Relaxed structures from a DFT study of antisite disorder in Zr4Al3 (P6/mmm); long-range order parameter 0.75, where 1 is ordered and 0 random

They can include metastable forms, forms that only their symmetry keeps from distorting, and reference structures, such as a clean host or a free molecule. Many lattices were held, and may come from another functional. Learned potentials proposed many of the starting structures, and made any amorphous part.

A periodic cell (90 Al and 120 Zr atoms), relaxed in PBEsol with the lattice free:
210
Lattice="-13.5142 4.6871 -0.028 2.6603 4.6606 -16.113 -8.1202 -14.063 -5.4181" pbc="T T T"
Zr -18.898 -4.713 -20.197
Zr -8.159 -4.725 -20.152
Zr -13.567 -4.628 -20.151
Zr -8.126 -1.606 -18.961
Zr -8.167 -7.853 -18.866
Zr -10.892 -3.172 -18.881
Zr -16.209 -3.143 -18.859
Al -13.542 -1.595 -18.878
Zr -13.532 1.527 -18.864
Zr -10.935 -6.304 -18.849
Zr -5.401 -6.288 -18.814
Zr -5.409 -3.177 -18.837
Al -16.258 -6.122 -18.709
Zr -8.124 -4.776 -17.591
Zr -18.932 -4.725 -17.612
Zr -10.979 -0.128 -17.614
Zr -13.654 -4.818 -17.531
Zr -16.264 -0.055 -17.527
Zr -5.395 -0.023 -17.535
Zr -13.538 4.69 -17.461
Al -9.592 7.06 -16.357
Al -10.804 -4.79 -16.269
Al -8.149 -9.403 -16.189
Al -12.219 -7.107 -16.229
Al -9.516 -7.087 -16.219
Al -6.808 -7.077 -16.169
Al -4.121 -7.069 -16.153
Al -16.305 -4.7 -16.16
Al -9.514 -2.454 -16.222
Al -6.802 -2.415 -16.168
Al -12.232 2.307 -16.157
Zr -9.465 2.268 -16.22
Al -6.724 2.377 -16.182
Al -4.065 2.388 -16.168
Al -10.85 4.699 -16.202
Al -5.429 4.704 -16.19
Al -17.601 -6.985 -16.098
Al -14.903 -7.05 -16.112
Al -5.459 -4.725 -16.137
Zr -12.304 -2.498 -16.093
Al -15.025 -2.382 -16.139
Al -4.103 -2.427 -16.125
Al -13.609 -0.008 -16.083
Zr -8.189 0 -16.128
Zr -2.747 -0.022 -16.064
Al -14.871 2.277 -16.109
Al -1.34 2.369 -16.107
Al 1.329 2.357 -16.13
Al -0.023 4.681 -16.053
Zr -6.89 7.051 -15.873
Zr -10.854 -9.387 -14.804
Al -13.629 -4.789 -14.768
Zr -8.158 -4.759 -14.783
Zr -8.112 4.651 -14.753
Zr -5.445 -9.365 -14.745
Zr -2.772 -4.758 -14.714
Zr -10.938 -0.077 -14.729
Zr -5.457 0.008 -14.713
Zr -13.43 4.684 -14.719
Zr -2.739 4.677 -14.725
Zr -10.905 -6.265 -13.566
Zr -8.145 -10.961 -13.51
Zr -13.547 -7.774 -13.494
Zr -8.172 -7.84 -13.488
Zr -5.466 -6.28 -13.458
Zr -16.237 -6.232 -13.512
Zr -10.731 3.125 -13.539
Zr -10.726 6.304 -13.529
Zr -16.282 -3.163 -13.446
Zr -5.448 -3.176 -13.43
Zr -10.852 -3.149 -13.43
Zr -13.598 -1.594 -13.426
Zr -8.101 -1.566 -13.434
Zr -2.741 -1.614 -13.398
Zr -13.571 1.509 -13.433
Zr -8.034 1.623 -13.403
Zr -2.708 1.551 -13.406
Al -5.325 3.052 -13.414
Zr 0.019 3.088 -13.421
Zr -5.553 6.136 -13.321
Zr -10.86 -9.389 -12.232
Zr -18.939 -4.694 -12.163
Zr -13.575 -4.695 -12.151
Zr -8.142 -4.724 -12.198
Zr -2.766 -4.697 -12.177
Zr -2.82 4.606 -12.161
Zr -10.812 -0.005 -12.109
Zr -5.404 0.049 -12.133
Zr -0.125 0.044 -12.144
Al -8.05 4.621 -12.093
Al -6.792 -11.722 -10.857
Al -8.151 -9.411 -10.909
Al -12.225 -7.05 -10.87
Al -9.534 -7.069 -10.921
Al -6.823 -7.073 -10.851
Al -17.589 -7.025 -10.865
Zr -10.758 4.668 -10.882
Al -13.548 -9.35 -10.798
Al -4.134 -7.062 -10.752
Al -14.905 -7.024 -10.823
Al -16.247 -4.691 -10.812
Al -10.884 -4.749 -10.842
Al -14.929 -2.355 -10.763
Al -1.398 2.346 -10.755
Zr -12.163 2.399 -10.817
Al -5.486 -4.75 -10.709
Al -12.259 -2.375 -10.746
Zr -9.491 -2.392 -10.735
Al -6.743 -2.376 -10.726
Al -4.105 -2.393 -10.74
Al -1.441 -2.388 -10.71
Al -13.59 -0.03 -10.737
Al -8.065 -0.01 -10.728
Al -2.764 -0.028 -10.743
Al -4.06 2.308 -10.709
Al 1.317 2.37 -10.738
Al -5.434 4.664 -10.686
Al -9.378 2.274 -10.625
Al -6.749 2.282 -10.648
Zr -10.789 -9.39 -9.474
Zr -13.598 -4.725 -9.468
Zr -16.28 -9.299 -9.41
Al -18.772 -4.791 -9.402
Zr -2.832 -4.776 -9.391
Zr -5.377 -0.037 -9.381
Zr -0.112 0.029 -9.354
Zr -8.063 4.708 -9.36
Zr -8.199 -4.918 -9.322
Zr -10.848 -0.05 -9.305
Al -8.264 -7.951 -8.438
Zr -10.98 -6.345 -8.291
Zr -8.115 -10.945 -8.194
Zr -18.955 -7.702 -8.193
Zr -10.837 -3.098 -8.172
Zr -5.426 3.144 -8.161
Zr -13.51 -10.906 -8.11
Zr -13.547 -7.801 -8.134
Zr -16.225 -6.218 -8.089
Zr -16.293 -3.084 -8.08
Zr -2.752 -1.652 -8.05
Zr -13.624 -1.583 -8.051
Zr -2.698 1.488 -8.071
Zr -10.82 3.109 -8.057
Zr -10.837 6.266 -8.072
Zr -5.637 -6.331 -7.952
Zr -5.413 -3.177 -8.009
Zr -8.055 -1.546 -8.004
Zr -13.604 1.503 -8.047
Zr -8.096 1.527 -8.015
Zr -10.901 -9.453 -6.866
Zr -16.21 -9.291 -6.814
Zr -18.829 -4.666 -6.754
Al -13.666 -4.665 -6.845
Zr -13.522 4.647 -6.796
Zr -8.137 4.705 -6.772
Al -2.722 -4.692 -6.742
Al -7.95 -4.257 -6.735
Al -5.384 -0.219 -6.744
Zr -10.816 -0.023 -6.739
Zr -9.234 -6.792 -5.931
Zr -10.865 -4.634 -5.665
Al -18.964 -9.252 -5.628
Zr -8.1 -9.225 -5.648
Al -14.881 -11.693 -5.452
Al -17.57 -7.002 -5.476
Al -1.322 2.327 -5.456
Al -6.751 -11.664 -5.397
Al -13.534 -9.359 -5.414
Al -12.146 -7.087 -5.389
Al -14.853 -7.035 -5.446
Al -16.211 -4.668 -5.429
Al -17.536 -2.361 -5.396
Al -4.027 -2.406 -5.384
Al -14.902 -2.325 -5.417
Al -12.225 -2.255 -5.351
Al -2.627 -0.113 -5.421
Al -13.541 0.011 -5.423
Zr -6.679 2.206 -5.434
Zr -4.111 2.203 -5.409
Al -14.854 2.344 -5.425
Al -12.182 2.349 -5.408
Al -9.484 2.358 -5.356
Al -10.83 4.706 -5.408
Al -12.204 -11.701 -5.346
Al -9.453 -11.68 -5.343
Al -5.394 -4.692 -5.34
Al -6.722 -2.35 -5.26
Al -9.46 -2.272 -5.275
Al -8.188 -0.06 -5.294
Al -6.572 -7.015 -5.056
Zr -13.581 -4.68 -4.075
Zr -8.118 -4.686 -3.988
Al -16.223 -0.016 -4.02
Zr 0.014 0.044 -3.991
Zr -10.892 0.057 -3.979
Zr -18.8 -4.73 -3.946
Zr -5.35 -0.118 -3.93
Zr -10.849 -3.166 -2.822
Zr -13.63 -1.497 -2.783
Zr -13.624 1.582 -2.789
Zr -5.317 -3.121 -2.707
Zr -8.039 -1.535 -2.679
Zr -2.69 -1.538 -2.726
Zr -8.11 1.586 -2.692
Al -2.698 1.559 -2.665
Zr -10.853 3.179 -2.733
Zr -5.277 -6.222 -2.627
Zr -10.788 0.099 -1.45
Zr -5.328 0.058 -1.36
Zr -0.102 0.115 -1.448

A periodic cell (90 Al and 120 Zr atoms), relaxed in PBEsol with the lattice free:
210
Lattice="13.5131 -4.6548 5.3739 8.1114 14.0596 0.0746 -2.6828 4.7598 16.164" pbc="T T T"
Al 1.378 2.294 0.034
Zr 2.768 4.738 1.404
Al 4.957 9.385 1.452
Zr 8.117 14.017 1.498
Zr 5.387 3.133 2.638
Al 10.887 6.262 2.642
Zr 5.471 6.389 2.634
Zr 2.739 1.539 2.673
Zr 8.045 1.544 2.661
Al 13.536 11.041 2.826
Zr 8.279 11.011 2.944
Zr 10.819 12.528 2.864
Zr 8.314 7.797 2.972
Zr 5.426 -0.029 3.925
Zr 8.135 4.678 3.877
Zr 10.811 -0.157 3.978
Zr 2.704 4.708 3.983
Zr 13.565 4.863 4.034
Zr 5.588 9.435 4.032
Zr 16.206 9.505 4.052
Zr 8.156 14.053 4.07
Zr 10.97 9.477 4.153
Al 4.087 2.373 5.246
Al 5.401 4.706 5.202
Al 6.731 2.346 5.31
Al 1.362 2.374 5.274
Zr 10.796 4.822 5.325
Al 16.2 4.774 5.345
Al 4.094 7.085 5.321
Al 8.078 -0.002 5.386
Al 2.748 0.058 5.376
Zr 13.451 0.054 5.376
Zr 9.543 2.386 5.389
Al 14.907 2.433 5.406
Al 12.28 2.512 5.448
Al 14.916 7.141 5.444
Al 17.575 7.134 5.373
Al 12.171 -2.379 5.484
Al 9.435 -2.327 5.47
Zr 6.868 7.01 5.472
Al 18.932 9.401 5.509
Al 6.815 11.759 5.527
Al 14.895 11.798 5.537
Al 12.259 7.175 5.619
Al 13.575 9.447 5.552
Al 8.196 9.464 5.589
Al 9.534 11.777 5.576
Al 12.219 11.819 5.563
Al 9.572 7.246 5.727
Zr 10.781 -0.031 6.833
Zr 5.373 0.14 6.781
Zr 8.072 4.654 6.772
Al 2.637 4.813 6.774
Zr 13.624 4.825 6.839
Zr 5.381 9.402 6.851
Zr 16.252 9.399 6.852
Zr 8.161 14.133 6.854
Zr 10.921 9.519 6.95
Zr 2.636 1.741 7.869
Zr 5.421 3.328 7.876
Zr 0.032 3.2 8.029
Zr 8.161 -1.523 8.112
Zr 13.54 -1.531 8.082
Zr 13.55 1.63 8.111
Zr 10.744 3.173 8.134
Zr 16.232 3.183 8.085
Zr 5.322 6.266 8.057
Zr 16.276 6.31 8.108
Zr 18.995 7.747 8.103
Zr 2.694 7.782 8.086
Zr 18.939 10.934 8.147
Zr 5.427 12.524 8.133
Zr 7.996 1.607 8.17
Zr 10.885 6.254 8.203
Zr 13.588 7.86 8.229
Zr 8.156 10.997 8.223
Zr 13.56 10.967 8.166
Zr 10.929 12.649 8.208
Zr 8.107 7.884 8.254
Zr 10.793 0.009 9.387
Zr 2.716 4.71 9.406
Al 8.228 4.708 9.446
Zr 13.546 4.746 9.42
Zr 5.381 9.372 9.414
Zr 16.306 9.44 9.43
Al 13.824 13.64 9.401
Zr 8.135 14.116 9.4
Zr 10.858 9.399 9.51
Zr 4.342 1.975 10.131
Al 1.449 2.361 10.646
Al 12.194 -2.299 10.74
Al 13.528 0.046 10.698
Al 12.198 2.349 10.728
Al 14.935 2.36 10.677
Al 5.337 4.651 10.722
Al 16.308 4.727 10.719
Al 6.704 6.937 10.686
Al 9.526 6.976 10.699
Al 15.013 7.096 10.716
Al 8.184 0.01 10.812
Al 9.541 2.291 10.796
Al 6.934 2.429 10.79
Al 10.708 4.62 10.756
Al 0.073 4.674 10.804
Al 1.339 7.005 10.805
Al 4.021 6.989 10.795
Al 17.636 7.068 10.803
Al 2.655 9.343 10.766
Al 13.535 9.351 10.846
Al 18.968 9.413 10.828
Al 4.057 11.752 10.781
Al 6.757 11.754 10.828
Al 10.737 13.979 10.848
Al 5.448 14.093 10.828
Al 6.846 16.402 10.834
Al 9.457 11.728 10.859
Al 12.186 11.7 10.897
Al 14.923 11.672 10.908
Al 17.624 11.747 10.854
Zr 8.106 9.274 11.124
Zr 12.327 6.708 11.262
Al 8.091 4.529 12.142
Zr 13.575 14.098 12.1
Zr 10.917 0.043 12.172
Al 13.814 4.361 12.151
Zr 2.769 4.553 12.201
Zr 5.309 9.369 12.179
Zr 16.269 9.391 12.234
Zr 8.129 14.101 12.24
Zr 10.9 9.326 12.275
Al 11.019 15.628 12.942
Zr 5.592 3.15 13.185
Zr 13.547 1.624 13.431
Zr 10.869 3.243 13.438
Zr 16.177 6.226 13.427
Zr 5.423 6.257 13.436
Zr 8.198 1.639 13.456
Zr 0.045 6.229 13.487
Zr 10.4 6.369 13.508
Zr 2.724 7.87 13.456
Zr 2.701 10.955 13.462
Zr 18.955 10.988 13.514
Zr 13.518 11.063 13.527
Zr 16.244 12.548 13.474
Zr 5.358 12.574 13.507
Zr 0.189 3.084 13.563
Zr 13.557 7.953 13.585
Zr 8.051 11.151 13.636
Zr 10.762 12.616 13.555
Zr 5.44 15.7 13.554
Al 7.965 8.038 13.785
Al 2.642 5.277 14.739
Zr 13.426 14.128 14.717
Zr 10.842 0.048 14.772
Zr 13.459 4.694 14.758
Zr 8.029 4.813 14.82
Zr 5.412 9.439 14.775
Zr 16.276 9.48 14.787
Zr 10.651 9.579 14.862
Al 7.636 14.037 14.896
Zr 3.71 2.745 15.341
Al 6.549 2.451 15.917
Al 4.016 11.703 15.996
Al 16.184 14.08 16.004
Zr 12.111 7.105 16.143
Al 12.119 2.364 16.156
Al 0.014 4.712 16.21
Al 10.727 4.697 16.158
Al 5.404 4.821 16.212
Al 1.357 7.111 16.215
Al 6.701 7.14 16.213
Zr 14.761 7.11 16.172
Al 4.06 7.163 16.185
Al 9.368 7.151 16.228
Al 2.704 9.453 16.153
Al 8.03 9.534 16.243
Al 6.662 11.849 16.205
Al 14.906 11.838 16.204
Al 17.603 11.781 16.195
Al 9.366 11.915 16.197
Al 13.498 9.57 16.262
Zr 12.11 11.991 16.292
Al 10.734 14.307 16.278
Al 6.745 16.415 16.289
Al 9.343 16.423 16.54
Zr 9.271 2.358 16.601
Zr 5.026 14.122 16.781
Zr 2.747 4.723 17.482
Zr 5.357 9.506 17.513
Zr 10.952 -0.07 17.551
Zr 13.491 4.639 17.607
Zr 8.051 4.938 17.591
Zr 10.706 9.545 17.633
Zr 16.271 9.516 17.619
Zr 13.558 14.304 17.597
Zr 8.042 14.059 17.714
Zr 5.454 3.202 18.788
Zr 8.076 7.932 18.793
Zr 10.818 6.403 18.912
Zr 13.536 7.993 18.913
Zr 13.561 11.154 18.944
Zr 16.268 12.698 18.86
Zr 10.88 3.216 18.981
Zr 10.797 12.7 18.966
Al 8.012 1.611 19.157
Zr 10.905 0.109 20.146
Zr 13.553 4.753 20.183
Zr 16.256 9.534 20.23
Al 17.591 11.947 21.442
Al 14.878 7.146 21.51

A periodic cell (90 Al and 120 Zr atoms), relaxed in PBEsol with the lattice free:
210
Lattice="13.5657 -4.7259 5.3753 8.0779 14.0371 0.0325 -5.3978 0.0445 16.0931" pbc="T T T"
Al 1.37 2.318 0.022
Al 4.062 7.035 0.069
Zr 5.429 9.35 1.344
Zr 0.06 -0.068 1.45
Zr 2.736 4.664 1.409
Zr 10.846 6.267 2.632
Zr 8.058 1.423 2.738
Zr 2.695 1.553 2.719
Zr 5.392 3.088 2.73
Zr 5.441 6.274 2.691
Zr 8.126 7.8 2.708
Zr 8.077 10.87 2.724
Al 13.283 10.98 2.775
Zr 10.729 12.509 2.753
Zr 10.884 -0.052 4.008
Zr -0.044 0.022 3.989
Zr 5.346 -0.018 3.99
Zr 2.72 4.67 3.973
Zr 8.127 4.675 3.974
Zr 13.643 4.671 3.995
Al 5.394 9.257 3.995
Zr 10.838 9.377 3.996
Zr 16.31 9.262 4.077
Al 12.186 6.994 5.241
Zr 9.492 -2.384 5.324
Al 4.082 7.025 5.335
Al 6.803 6.956 5.333
Al 9.495 7.021 5.344
Al 14.98 6.957 5.304
Al 12.276 -2.447 5.404
Al 13.623 -0.092 5.397
Al 2.673 0.013 5.402
Al 8.026 -0.025 5.401
Al 4.043 2.342 5.398
Al 6.717 2.327 5.386
Zr 9.524 2.327 5.441
Al 14.976 2.307 5.408
Al 1.331 2.356 5.392
Al 16.308 4.647 5.398
Al 5.413 4.682 5.363
Al 10.888 4.771 5.371
Al 17.667 6.933 5.381
Al 8.189 9.288 5.358
Al 19.01 9.256 5.442
Zr 13.558 9.372 5.441
Al 9.381 11.707 5.411
Al 6.739 -2.255 5.535
Zr 12.2 2.31 5.477
Zr 6.548 11.499 5.489
Al 12.075 11.753 5.501
Zr -0.044 0.032 6.731
Al 5.417 9.111 6.668
Zr 5.345 0.039 6.812
Zr 2.699 4.686 6.751
Zr 8.108 4.717 6.768
Zr 13.637 4.767 6.79
Zr 16.287 9.232 6.846
Zr 10.814 9.355 6.784
Zr 10.877 -0.12 6.852
Zr 5.417 6.307 7.975
Zr 10.869 6.298 8.045
Zr 8.087 7.783 8.019
Zr 2.76 7.879 8.002
Zr 10.863 -3.167 8.094
Zr 13.577 -1.623 8.095
Zr 2.698 -1.54 8.08
Zr 8.131 -1.549 8.108
Zr 13.574 1.524 8.106
Zr 2.724 1.613 8.097
Zr 8.12 1.558 8.091
Zr -0.023 3.128 8.054
Zr 5.388 3.148 8.09
Zr 10.843 3.176 8.14
Zr 16.331 3.16 8.094
Zr 16.251 6.218 8.114
Zr 18.916 7.707 8.111
Zr 8.058 10.887 8.073
Zr 5.269 12.535 8.099
Al 13.55 7.811 8.157
Zr 13.476 10.955 8.151
Zr -0.038 -0.015 9.309
Zr 2.739 4.72 9.328
Zr 8.178 4.74 9.308
Zr 5.339 9.385 9.302
Zr 5.461 0.02 9.355
Zr 10.85 -0.017 9.408
Zr 13.464 4.837 9.37
Zr 10.804 9.331 9.37
Zr 16.143 9.39 9.377
Al 6.856 2.399 10.636
Al 0.032 4.749 10.649
Al 5.454 4.772 10.606
Al 1.367 7.046 10.604
Al 4.049 7.072 10.602
Al 6.738 7.056 10.598
Al 8.041 9.334 10.589
Al 4.065 -2.333 10.702
Al 6.751 -2.319 10.7
Al 9.474 -2.348 10.743
Al -2.706 -0.017 10.736
Al 2.718 0.031 10.696
Al 8.152 0.013 10.704
Al 1.414 2.4 10.723
Zr 14.888 2.381 10.71
Al 9.437 7.037 10.692
Al 2.658 9.372 10.657
Al 6.643 11.645 10.653
Al 4.031 11.663 10.717
Al 12.178 -2.352 10.773
Al 13.528 -0.042 10.782
Zr -1.3 2.366 10.772
Al 9.478 2.369 10.752
Al 12.137 2.362 10.786
Al 10.792 4.731 10.78
Al 16.227 4.765 10.755
Al 14.836 7.085 10.816
Al 17.397 7.147 10.786
Al 18.877 9.337 10.792
Al 13.469 9.409 10.829
Zr 9.385 11.723 10.822
Al 12.098 7.07 10.85
Zr 4.148 2.363 11.027
Al 5.498 -0.076 12.122
Zr 10.76 -0.001 12.148
Al 2.938 4.842 12.089
Zr 8.065 4.751 12.085
Zr 13.472 4.765 12.142
Al 5.045 9.384 12.077
Zr 16.131 9.472 12.143
Zr 0.044 0.012 12.152
Zr 10.685 9.372 12.164
Zr 5.352 6.408 13.272
Zr 2.671 7.78 13.348
Al 8.104 7.843 13.27
Zr 2.751 -1.491 13.415
Zr 8.078 -1.517 13.383
Zr -2.714 1.53 13.415
Zr 8.094 1.567 13.379
Zr 13.536 1.555 13.44
Zr 10.794 3.146 13.418
Zr 0.061 3.223 13.43
Zr 13.488 7.833 13.44
Zr 2.73 10.956 13.391
Zr 13.43 10.968 13.449
Zr 5.405 12.424 13.38
Zr 10.745 -3.14 13.458
Zr 5.48 3.239 13.528
Al -0.066 6.335 13.479
Zr 10.739 6.295 13.482
Zr 16.225 6.254 13.451
Al 8.148 11.03 13.489
Zr 2.692 1.645 13.577
Zr 10.838 0.027 14.697
Zr 0.008 0.07 14.727
Zr 8.184 4.6 14.69
Zr 13.535 4.669 14.687
Zr 2.613 4.765 14.738
Zr 5.512 9.454 14.688
Zr 5.409 -0.121 14.771
Al 16.331 9.121 14.787
Zr 10.592 9.312 14.776
Zr 6.925 7.092 15.87
Al 12.202 2.345 16.04
Al 13.313 9.226 16.048
Al 9.431 11.751 16.013
Zr 6.883 -2.679 16.115
Al 4.027 -2.443 16.078
Al 9.58 -2.286 16.128
Al 8.118 -0.087 16.141
Al -2.682 0.023 16.101
Al 9.52 2.31 16.126
Al -1.328 2.369 16.114
Al 10.879 4.64 16.123
Al 5.347 4.811 16.057
Al 12.212 6.931 16.07
Al 14.875 6.954 16.095
Al 1.396 7.079 16.147
Al 4.094 7.108 16.075
Al 2.745 9.397 16.071
Al 1.382 11.718 16.103
Al 4.073 11.722 16.11
Al 6.734 11.766 16.116
Al 2.701 -0.079 16.172
Zr 4.127 2.305 16.221
Al 1.339 2.363 16.162
Zr 6.715 2.361 16.183
Al 0.01 4.714 16.183
Al 9.616 7.004 16.281
Al 8.148 9.494 16.321
Zr 0.001 -0.063 17.512
Zr 10.958 0.065 17.532
Zr 13.617 4.582 17.469
Zr 8.234 4.75 17.536
Zr 2.652 4.76 17.529
Al 11.053 9.145 17.528
Al 16.371 9.101 17.492
Zr 5.48 9.439 17.507
Zr 5.433 -0.321 17.555
Zr 5.364 -3.25 18.801
Zr 2.592 -1.769 18.771
Zr 8.221 -1.609 18.818
Zr 8.252 1.5 18.833
Zr 10.884 3.126 18.805
Zr 10.967 6.194 18.812
Zr 13.662 7.753 18.751
Zr 8.257 7.868 18.788
Zr 5.468 3.099 18.895
Zr 13.614 4.621 20.033
Zr 10.936 0 20.101
Zr 16.313 9.321 20.139
